Be5NiN3 (P-6m2) | r2SCAN | magnetization M: 0.0 Bohr magnetons per atom
CeNH (F-43m) | PBEsol | magnetization M: 0.0 Bohr magnetons per atom
BaCa3Si2O8 (P-3) | r2SCAN | ρ: 3.85 g/cm³ | energy above the convex hull of competing phases: 21 meV atom⁻¹ | cohesive energy: 6.18 eV atom⁻¹
BaMg2Ge2 (I4/mmm) | PBE | K0: 43 GPa